Simulation summary

Task: estimate the DFT-r2SCAN result for Au4Mn2La (#139).
Answer: net moment 0.0 μB/atom